DFT results

Task: estimate the r²SCAN result for a Zn atom (bonded to 4 O; 3.95 Å from the defect) at an O vacancy holding two H (charge 0; as two H on metals; the missing O was bonded to 1 In, 1 Ga and 1 Zn; nearest metals Ga at 1.9 Å, Zn at 2.3 Å, In at 2.5 Å, Ga at 2.8 Å and Ga at 3.1 Å) in am-InGaZnO4 (remark: not checked against measurements; a learned potential made the glass; includes a lasting rearrangement of the glass; with the core hole its sign may differ).
Answer: initial-state Zn 1s core-level binding energy shift relative to the Zn average in the defect-free film -0.05 eV and Zn 1s binding energy shift without final-state effects, relative to the same atom in the absence of the defect -0.05 eV